Calculated properties

At the r²SCAN+rVV10 level, a loss peak (mostly the O-H stretch of weakly hydrogen-bonded OH bonded to Si; the lower in wavenumber of 2 such) in the infrared difference spectrum (after less before, reacting groups only, field normal to the surface, 20 cm-1 line width) of the step O-HfI3* + H → O-HfI2* + HI (earlier: HfI4 binds at O-H and loses I as HI) on α-cristobalite SiO$_2$(101) surface with 4.9 single silanol groups per nm² (1.6 nm² per periodic cell) (remark: not checked against measurements; the product may have lower forms) shows an IR int. loss (normalized per cell, height-matched single line) of 120 km/mol. According to r²SCAN+rVV10, a loss peak (mostly the scissor of NH2 bonded to Si) in the infrared difference spectrum (after less before, reacting groups only, field normal to the surface, 20 cm-1 line width) of the step N-H* + HfCl4 → N-HfCl3* + HCl on Si(100)-(2×1), with one NH2 and one H on each dimer, and every NH2 on the same side of the row (1.2 nm² cell) (remark: not checked against measurements; the product may have lower forms) has an IR int. loss (normalized per cell, height-matched single line) of 17 km/mol. At the r²SCAN+rVV10 level, a loss peak (mostly the Si-H stretch of SiH2 bonded to N and O; the lower in wavenumber of 2 such) in the infrared difference spectrum (after less before, reacting groups only, field normal to the surface, 20 cm-1 line width) of the step O-SiH2(NHtBu)* + H2O → O-SiH2(OH)* + tBuNH2 (earlier: SiH2(NHtBu)2 binds at O-H and loses NHtBu as tBuNH2) on amorphous InGaZnO4 with 6.9 OH per nm² (1.2 nm² cell) (remark: not checked against measurements; one small patch, and a learned potential made the glass; the product may have lower forms) shows an IR int. loss (normalized per cell, height-matched single line) of 33 km/mol.